Calculated properties

Q: What does r²SCAN+U shifted to the HSE06 gap give for monoclinic CrCsP2O7 [P21/c]?
A: The onset of direct absorption at 1 per μm is 4.94 eV, the calculated onset above band gap is 0.02 eV, the onset of direct absorption at 10 per μm is 6.25 eV, the direct absorption at 589 nm is 0.00 per μm and the efficiency of an ideal solar cell 0.5 μm thick by direct absorption is 0.0 %.

Task: estimate the r²SCAN shifted to the HSE06 gap result for RbHg2InF8 [P-1].
Answer: onset of direct absorption at 1 per μm 4.56 eV, calculated onset above band gap 0.64 eV, onset of direct absorption at 10 per μm 5.78 eV, direct absorption at 589 nm 0.00 per μm and efficiency of an ideal solar cell 0.5 μm thick by direct absorption 0.0 %

Q: What does r²SCAN+rVV10 shifted to the HSE06 gap give for triclinic C15H14BrCuN3O2 [P-1]?
A: The onset of direct absorption at 1 per μm is 3.93 eV, the calculated onset above band gap is 0.56 eV, the onset of direct absorption at 10 per μm is 5.08 eV, the direct absorption at 589 nm is 0.00 per μm and the efficiency of an ideal solar cell 0.5 μm thick by direct absorption is 0.7 %.

Task: estimate the r²SCAN+rVV10 shifted to the HSE06 gap result for monoclinic C3H3F3LiNO3S [P21/c].
Answer: onset of direct absorption at 1 per μm 8.18 eV, calculated onset above band gap 0.04 eV, onset of direct absorption at 10 per μm 9.25 eV, direct absorption at 589 nm 0.00 per μm and efficiency of an ideal solar cell 0.5 μm thick by direct absorption 0.0 %

Task: estimate the r²SCAN+U shifted to the HSE06 gap result for Na2CoPt2O6 [C2/m].
Answer: onset of direct absorption at 1 per μm 3.33 eV, calculated onset above band gap 0.22 eV, onset of direct absorption at 10 per μm 3.81 eV, direct absorption at 589 nm 0.00 per μm and efficiency of an ideal solar cell 0.5 μm thick by direct absorption 2.0 %

Task: estimate the r²SCAN shifted to the HSE06 gap result for trigonal ZnMg2F6 [P-3m1].
Answer: onset of direct absorption at 1 per μm 8.57 eV, calculated onset above band gap 0.61 eV, onset of direct absorption at 10 per μm 9.22 eV, direct absorption at 589 nm 0.00 per μm and efficiency of an ideal solar cell 0.5 μm thick by direct absorption 0.0 %

Task: estimate the r²SCAN+rVV10 shifted to the HSE06 gap result for trigonal CaBa2Se3 [P-3m1].
Answer: onset of direct absorption at 1 per μm 3.18 eV, calculated onset above band gap 0.48 eV, onset of direct absorption at 10 per μm 3.35 eV, direct absorption at 589 nm 0.00 per μm and efficiency of an ideal solar cell 0.5 μm thick by direct absorption 2.4 %

Task: estimate the r²SCAN shifted to the HSE06 gap result for orthorhombic ordered Cs0.75K0.25F [Cmmm].
Answer: onset of direct absorption at 1 per μm 7.68 eV, calculated onset above band gap 0.51 eV, onset of direct absorption at 10 per μm 8.39 eV, direct absorption at 589 nm 0.00 per μm and efficiency of an ideal solar cell 0.5 μm thick by direct absorption 0.0 %

Q: What does r²SCAN shifted to the HSE06 gap give for Engel's salt (KMgH9C2O10)?
A: The onset of direct absorption at 1 per μm is 7.85 eV, the calculated onset above band gap is 0.82 eV, the onset of direct absorption at 10 per μm is 8.61 eV, the direct absorption at 589 nm is 0.00 per μm and the efficiency of an ideal solar cell 0.5 μm thick by direct absorption is 0.0 %.

Task: estimate the r²SCAN+U shifted to the HSE06 gap result for monoclinic VSn2Sr3O9 [C2/m].
Answer: onset of direct absorption at 1 per μm 4.40 eV, calculated onset above band gap 1.39 eV, onset of direct absorption at 10 per μm 4.73 eV, direct absorption at 589 nm 0.00 per μm and efficiency of an ideal solar cell 0.5 μm thick by direct absorption 0.4 %

Q: What does r²SCAN+rVV10 shifted to the HSE06 gap give for monoclinic URb2O2Cl4 [C2/m]?
A: The onset of direct absorption at 1 per μm is 4.21 eV, the calculated onset above band gap is 0.16 eV, the onset of direct absorption at 10 per μm is 4.34 eV, the direct absorption at 589 nm is 0.00 per μm and the efficiency of an ideal solar cell 0.5 μm thick by direct absorption is 0.0 %.

Q: What does r²SCAN shifted to the HSE06 gap give for hexagonal Ba(ClO4)2·3H2O [P63/m]?
A: The onset of direct absorption at 1 per μm is 8.51 eV, the calculated onset above band gap is 0.80 eV, the onset of direct absorption at 10 per μm is 8.82 eV, the direct absorption at 589 nm is 0.00 per μm and the efficiency of an ideal solar cell 0.5 μm thick by direct absorption is 0.0 %.

Task: estimate the r²SCAN shifted to the HSE06 gap result for Nd2ONCl [P3m1] (remark: 4f levels left out).
Answer: onset of direct absorption at 1 per μm 3.71 eV, calculated onset above band gap 0.23 eV, onset of direct absorption at 10 per μm 4.20 eV, direct absorption at 589 nm 0.00 per μm and efficiency of an ideal solar cell 0.5 μm thick by direct absorption 0.6 %

Q: What does r²SCAN shifted to the HSE06 gap give for hollandite TiO2 [I4/m]?
A: The onset of direct absorption at 1 per μm is 4.41 eV, the calculated onset above band gap is 0.20 eV, the onset of direct absorption at 10 per μm is 4.58 eV, the direct absorption at 589 nm is 0.00 per μm and the efficiency of an ideal solar cell 0.5 μm thick by direct absorption is 0.0 %.

Task: estimate the r²SCAN+rVV10 shifted to the HSE06 gap result for triclinic C11H9AgClN3S [P-1].
Answer: onset of direct absorption at 1 per μm 3.90 eV, calculated onset above band gap 0.02 eV, onset of direct absorption at 10 per μm 4.19 eV, direct absorption at 589 nm 0.00 per μm and efficiency of an ideal solar cell 0.5 μm thick by direct absorption 0.1 %

Q: What does r²SCAN+U shifted to the HSE06 gap give for rhombohedral VSb3P6O24 [R3]?
A: The onset of direct absorption at 1 per μm is 3.61 eV, the calculated onset above band gap is 0.68 eV, the onset of direct absorption at 10 per μm is 6.00 eV, the direct absorption at 589 nm is 0.00 per μm and the efficiency of an ideal solar cell 0.5 μm thick by direct absorption is 1.5 %.